A Zn atom (neighbours O at 1.85, 1.90 and 2.00 Å; nearest metal Zn at 3.00 Å; 2.04 Å from the defect) at an O vacancy (charge +2; the missing O was bonded to 1 Ga and 2 Zn; nearest metals Zn at 2.0 Å, Zn at 2.0 Å, Ga at 2.6 Å, Ga at 2.9 Å and In at 3.7 Å) in amorphous InGaZnO4 was studied in LAK on r2SCAN geometries (remark: such values missed their lab check; a learned potential made the glass; includes a lasting rearrangement of the glass), where its zinc-67 quadrupolar coupling C_Q equals 49.0 MHz and its electric field gradient asymmetry parameter equals 0.55.